DFT results

At the DFT (PBEsol) level, F substituting for O (site 1 of 2) in NaLiNb2O6 in R3 (1 in 24) shows a lattice constant a of 5.299 Å, a c-axis length of 14.85 Å, a mean dopant–nearest-neighbour distance of 2.168 Å and a relative change in mean atomic volume of 0.846 %.

At the DFT (r2SCAN) level, Ag substituting for Si (site 2 of 2) in SnSi3O8 in Cmmm (1 in 6) shows a lattice constant a of 6.187 Å, a cell parameter along the b axis of 6.462 Å, a c-axis length of 5.696 Å, a mean dopant-site bond length (CN = 6) of 2.032 Å and a relative change in mean atomic volume of 7.628 %.

According to DFT (r2SCAN), thorium oxide sulfide (ThOS) in No. 129 has a lattice constant a of 3.977 Å, a c-axis length of 6.773 Å, a ρ of 8.684 g/cm^3, a nearest-neighbor distance averaged over all atoms of 2.596 Å and an average distance from S to its 13 nearest neighbors of 3.169 Å. When it is measured, a = 3.96, c = 6.75 Å (PbFCl type) and the density is 8.78 g/cm³ (PbFCl type, X-ray density).

According to rVV10, CoPd5I2 in No. 139 has a lattice constant a of 4.053 Å, a c-axis length of 20.26 Å, a ρ of 8.432 g/cm^3, a nearest-neighbor distance averaged over all atoms of 2.751 Å and an average interlayer spacing of 10.13 Å.

According to DFT (PBE), the point defect C_N in HfZrN2 in No. 187 (5.56% C) has a lattice constant a of 3.176 Å, a c-axis length of 5.476 Å, a mean dopant-site bond length (CN = 6) of 2.283 Å and a relative change in mean atomic volume of 0.394 %.

According to DFT (r2SCAN), Mg2AlN2I in I-4m2 has a lattice constant a of 3.905 Å and a c-axis length of 11.50 Å.

According to DFT (PBE), the point defect Br_I (3-fold site) in YPd3N2I2 in No. 9 (1 in 8) has a lattice constant a of 11.04 Å, a cell parameter along the b axis of 11.51 Å, a c-axis length of 5.912 Å, a mean dopant-site bond length (CN = 2) of 2.736 Å and a relative change in mean atomic volume of -0.803 %.

At the PBE+D3(BJ) level, the point defect Ga_Sn (site 2 of 2) in ZrTiSn2S8 in No. 156 (1 in 6) shows a lattice constant a of 3.573 Å, a c-axis length of 22.57 Å, a mean dopant-site bond length (CN = 6) of 2.473 Å and a relative change in mean atomic volume of -2.322 %.

According to PBE+D3(BJ), Sb4Se3Te3 in Pm has a lattice constant a of 11.66 Å, a cell parameter along the b axis of 4.104 Å, a c-axis length of 12.21 Å, a ρ of 6.289 g/cm^3, a nearest-neighbor distance averaged over all atoms of 2.774 Å and an angle β between the conventional lattice vectors a and c of 90.16 deg.

At the PBE+D3(BJ) level, the point defect P_S (site 2 of 7) in W4S7Se in No. 6 (14.3% P) shows a lattice constant a of 5.512 Å, a cell parameter along the b axis of 3.181 Å, a c-axis length of 11.96 Å, a mean dopant-site bond length (CN = 3) of 2.423 Å and a relative change in mean atomic volume of -1.401 %.

At the DFT (PBEsol) level, In3GaTe4 in No. 2 shows a lattice constant a of 4.298 Å, a cell parameter along the b axis of 7.432 Å, a c-axis length of 7.440 Å, a ρ of 6.840 g/cm^3, a nearest-neighbor distance averaged over all atoms of 3.005 Å and a minimum nearest-neighbour distance of 2.975 Å.

According to DFT (PBEsol), CuAu-ordered InGaP2 has a lattice constant a of 3.987 Å and a c-axis length of 5.689 Å.

At the DFT (PBEsol) level, Ga substituting for Pb (site 2 of 3) in Pb3ZrTi2O9 in P4mm (1 in 6) shows a lattice constant a of 3.907 Å, a c-axis length of 12.99 Å, a mean dopant-site bond length (CN = 4) of 2.115 Å and a relative change in mean atomic volume of 0.644 %.

At the DFT (PBEsol) level, the point defect Sb_As in tantalum monoarsenide (TaAs) in No. 109 (1 in 18) shows a lattice constant a of 3.446 Å, a c-axis length of 11.65 Å, a mean dopant-site bond length (CN = 6) of 2.702 Å and a relative change in mean atomic volume of 1.108 %.

According to DFT (PBEsol), SnGe4C in No. 8 has a lattice constant a of 20.33 Å, a cell parameter along the b axis of 3.850 Å, a c-axis length of 6.706 Å, a ρ of 5.644 g/cm^3, a nearest-neighbor distance averaged over all atoms of 2.262 Å and an angle β between the conventional lattice vectors a and c of 109.2 deg.

According to DFT (r2SCAN), AlSc4N5 in No. 166 has a lattice constant a of 3.125 Å and a c-axis length of 38.14 Å.

According to DFT (PBE), N substituting for O (site 1 of 2) in SnSiO4 in C2221 (1 in 16) has a lattice constant a of 7.501 Å, a cell parameter along the b axis of 7.462 Å, a c-axis length of 7.570 Å, a mean dopant–nearest-neighbour distance of 1.750 Å and a relative change in mean atomic volume of 0.851 %.

According to DFT (PBEsol), Si2CGe in No. 25 has a lattice constant a of 3.413 Å, a cell parameter along the b axis of 7.087 Å and a c-axis length of 9.906 Å.

According to DFT (PBE), Ag3CuI4 in No. 215 has a lattice constant a of 6.488 Å.

According to DFT (PBEsol), C substituting for N in wurtzite GaN in P63mc (1 in 18) has a lattice constant a of 3.183 Å, a c-axis length of 5.209 Å, a mean dopant-site bond length (CN = 4) of 1.952 Å and a relative change in mean atomic volume of 0.600 %.

According to DFT (r2SCAN), δ-Pd2Al3 in P-3m1 has a lattice constant a of 4.204 Å and a c-axis length of 5.190 Å. Measurements on it find a = 4.216, c = 5.166 Å (hexagonal, X-ray diffraction).

At the DFT (PBEsol) level, the point defect N_O (site 2 of 3) in tantalum(V) oxide (Ta2O5) in No. 59 (5% N) shows a lattice constant a of 3.846 Å, a cell parameter along the b axis of 13.03 Å, a c-axis length of 3.880 Å, a mean dopant-site bond length (CN = 2) of 1.975 Å and a relative change in mean atomic volume of 0.490 %.

At the rev-vdW-DF2 level, TiMoS4 in No. 187 shows a lattice constant a of 3.239 Å and a c-axis length of 12.11 Å.

At the DFT (PBEsol) level, Zn substituting for Al (site 1 of 2) in In2AlN2As in Pm (1 in 4) shows a lattice constant a of 6.456 Å, a cell parameter along the b axis of 3.485 Å, a c-axis length of 9.041 Å, a mean dopant-site bond length (CN = 3) of 2.171 Å and a relative change in mean atomic volume of 0.138 %.